First-principles data

Calculations on Mg4HgSeTe4 in Imm2 with HSE yield a formation energy of -0.92 eV per atom.
With GGA-PBEsol, we obtain for UOTe in P4/nmm a lattice constant a of 3.939 Å and a lattice constant c of 7.393 Å. Experimentally, it has a = 4.004, c = 7.491 Å (PbFCl type).